Computed values

reaction RhCl3(g) + SiHCl3(g) → Rh(SiCl3)Cl2(g) + HCl(g) | ωB97X-D3(BJ) (remark: a ground state's spin is unsure) | r(Rh–Cl) of the reacting bond in the first reactant: 2.16 angstrom | Mayer's bond order for the reacting rhodium-chlorine bond in the first-listed reactant: 1.09 | Rh partial charge in the first reactant (Hirshfeld scheme): 0.47 e
transition state of the gas-phase ligand exchange RhCl3 + Al(N(CH3)2)3 → Rh(N(CH3)2)Cl2 + Al(N(CH3)2)2Cl, singlet path, step 2 of 2 | ωB97X-D3(BJ) (remark: spin-contaminated) | distance between the Rh and Cl atoms whose bond is broken in the reaction: 2.52 angstrom | Mayer bond order of the Rh–Cl bond broken in the reaction: 0.51 | distance between the Al and N atoms whose bond is broken in the reaction: 2.39 angstrom | Mayer bond order of the Al–N bond broken in the reaction: 0.21 | Rh-N internuclear distance for the bond formed in going from reactants to products: 1.94 angstrom | Mayer bond index of the Rh-N bond that the reaction creates: 0.88
bimolecular gas-phase exchange RhH2Cl + AlH3 → RhH3 + AlH2Cl | ωB97X-D3(BJ) | r(Rh–Cl) of the reacting bond in the first reactant: 2.18 angstrom | Mayer's bond order for the reacting rhodium-chlorine bond in the first-listed reactant: 1.04 | Rh partial charge in the first reactant (Hirshfeld scheme): 0.34 e | separation between the Al and H atoms of the second reactant's reacting bond: 1.59 angstrom | Mayer bond order of the reacting Al-H bond in the second reactant: 0.95 | Hirshfeld charge at the Al center of the second reactant: 0.49 e
the product complex of the gas-phase silylation RhCl3 + SiH2Cl2 → Rh(SiHCl2)Cl2 + HCl, singlet | ωB97X-D3(BJ) | distance between the Rh and Cl atoms whose bond is broken in the reaction: 2.43 angstrom | Mayer bond order of the Rh–Cl bond broken in the reaction: 0.49 | distance between the H and Si atoms whose bond is broken in the reaction: 3.69 angstrom | Mayer bond order of the H–Si bond broken in the reaction: 0.00 | Rh-Si internuclear distance for the bond formed in going from reactants to products: 2.22 angstrom | Mayer bond index of the Rh-Si bond that the reaction creates: 1.03